Task: estimate the HSE06 result for Mg5Ni (P4/mmm) (remark: doubtful: it includes the strain energy of another functional's geometry).
Answer: ΔE_f -0.05 eV atom⁻¹

Q: What does r2SCAN+SOC give for SrCa2Pd2 (P4/mbm) (remark: doubtful)?
A: The electronic density of states near the Fermi level (within about 0.2 eV) is 0.294 states/eV per atom.

Task: estimate the MEAM (force field) result for Mn2Fe (C2/c).
Answer: V/N 12.2 Å³ per atom

Task: estimate the r2SCAN result for the (11-20) face of BaGaIrO6 (#149) (10.4 Å thick film).
Answer: ionization potential 5.82 eV

Task: estimate the LDA result for ordered HMg0.5Hg0.5OF (#6).
Answer: electron effective mass 0.39 m₀

Q: What does r2SCAN give for the (100) surface of Mn2Ga5 (P4/mbm) (8.7 Å film)?
A: The electronic density of states near the Fermi level (within about 0.2 eV) is 0.474 states/eV per atom, the spin polarization near the Fermi level is -19.45 % and the largest atomic spin magnetic moment is 3.461 μ_B.

Task: estimate the optPBE-vdW result for the (11-20) face of AgGeSc (#187) (4.3 Å thick film) (remark: doubtful: it includes the strain energy of another functional's geometry).
Answer: surface energy σ 1.06 J/m²

Task: estimate the r2SCAN result for a neutral Zn vacancy defect (site 2 of 3) in Al2O6Zn3 (#160) (44 atoms per supercell).
Answer: calculated largest eigenvalue gap in the neighborhood of the Fermi level 2.345 eV and calculated occupied-unoccupied gap 0.000 eV

Q: What does r2SCAN give for the (11-20) face of AlAuNb (#187) (10.9 Å thick film)?
A: The mean nearest-neighbour distance is 2.646 Å, the vertical distance between the film's topmost and bottommost nuclei is 8.985 Å and the smallest interatomic separation is 2.471 Å.

Q: What does TPSS give for CoCuScSn (#216)?
A: The electronic density of states near the Fermi level (within about 0.4 eV) is 0.723 states/eV per atom.

Q: What does HSE06 give for Cu substituting for Cd (site 2 of 2) in Be2Cd2Zn3S7 (Cm) (1 in 6) (remark: doubtful: a hybrid seldom loses a moment, so this one has probably kept a false state from its start)?
A: The calculated largest eigenvalue gap in the neighborhood of the Fermi level is 2.974 eV, the calculated occupied-unoccupied gap is 0.000 eV, the total spin magnetic moment of the cell is 0.000 μ_B and the largest atomic spin magnetic moment is 0.001 μ_B.

Q: What does r2SCAN+D3(BJ) give for a freestanding sheet of ordered In2SSe1.5Te0.5 (#6) (1-layer)?
A: The ΔE_f is -0.60 eV atom⁻¹.

Q: What does r2SCAN give for substitutional Si on the Ga site in GaNi6W (#123) (substituted fraction x = 1/4)?
A: The a is 3.562 Å, the unit-cell parameter c is 7.104 Å, the mean distance between the dopant and its 12 nearest neighbours is 2.489 Å and the relative change in mean atomic volume is -0.606 %.

Task: estimate the vdW-DF2 result for the (001) face of Pd4Te (#114) (5.7 Å thick film).
Answer: vacuum work function 5.12 eV

Task: estimate the OFR2 result for ordered In0.5Al0.5Cl3 (#5) (remark: doubtful).
Answer: harmonic mean of the directional hole effective masses 2.489 m₀

Task: estimate the r2SCAN result for Al3As7Ga3In (#160).
Answer: calculated largest eigenvalue gap in the neighborhood of the Fermi level 0.708 eV and calculated occupied-unoccupied gap 0.708 eV

Q: What does vdW-DF3-opt2 give for a freestanding sheet of ordered W0.6Mo0.4S1.4Se0.6 (#8) (1-layer) (remark: doubtful: it includes the strain energy of another functional's geometry)?
A: The ΔE_f is -0.82 eV atom⁻¹.

Q: What does TM give for the (100) surface of Ca4Sb2N (I4/mmm) (11.8 Å film)?
A: The vacuum work function is 3.69 eV.

Q: What does DD-r2SCANH give for ordered Cd0.5Hg0.5S (#26)?
A: The calculated largest eigenvalue gap in the neighborhood of the Fermi level is 1.473 eV and the calculated occupied-unoccupied gap is 1.473 eV.

Q: What does PBEsol+DMFT give for substitutional Ca on the Sc site in CrS3Sc (#148) (substituted fraction x = 1/6)?
A: The largest persistent d-electron local moment in the paramagnet is 3.057 μ_B and the largest instantaneous d-shell magnetic moment is 3.281 μ_B.

Task: estimate the HISS result for the (010) surface of BaYNO (Pca21) (8.4 Å film).
Answer: ionization potential 2.80 eV

Q: What does r2SCAN give for NbAu2Zn3 (P4/mmm)?
A: The a is 2.874 Å and the unit-cell parameter c is 11.42 Å.

Q: What does PBEsol give for the (010) face of MnTiV2 (#71) (12.4 Å thick film)?
A: The vacuum work function is 4.64 eV.

Q: What does HSE06 give for Pd2SnY (#225) (remark: doubtful: it includes the strain energy of another functional's geometry)?
A: The ΔE_f is -1.07 eV atom⁻¹.

Q: What does r2SCAN+rVV10 give for substitutional S on the F site (next to 2 Ni and 1 Zn) in F8Ni2SrZn (#65) (substituted fraction x = 1/32)?
A: The substitution energy is 3.94 eV.

Task: estimate the SevenNet-l3i5 (machine-learned potential) result for Hf3TiZr8N4 (C2/m).
Answer: ΔE_f -0.95 eV atom⁻¹

Q: What does PBEsol give for AlGe4Hf2 (#115)?
A: The electronic density of states near the Fermi level (within about 0.4 eV) is 0.260 states/eV per atom, the G_VRH is 62.66 GPa, the polycrystalline Young's modulus (Hill) is 158.0 GPa, the second-order elastic constant C11 is 177.3 GPa, the second-order elastic constant C12 is 100.7 GPa and the second-order elastic constant C13 is 74.06 GPa.

Task: estimate the HSE06 result for the (100) face of InPS2Se2 (#5) (5.9 Å thick film).
Answer: electron affinity (EA) 4.29 eV

Task: estimate the HSEsol result for the (100) face of Ge2Hf3Ni (#62) (15.9 Å thick film).
Answer: electronic density of states near the Fermi level (within about 0.2 eV) 0.402 states/eV per atom

Task: estimate the OFR2 result for ordered Al2Te1.5S1.5 (#8) (remark: doubtful: it includes the strain energy of another functional's geometry).
Answer: ΔH_mix relative to Al2S3 (I41md) and Al2Te3 (I41md) -23.68 meV per atom

Q: What does HISS give for the (11-20) face of BCNa (#194) (4.2 Å thick film)?
A: The calculated band-gap energy is 1.62 eV.

Task: estimate the BEEF-vdW result for substitutional Ir on the Au site in A15 AuTa3 (substituted fraction x = 1/8).
Answer: electronic density of states near the Fermi level (within about 0.4 eV) 1.072 states/eV per atom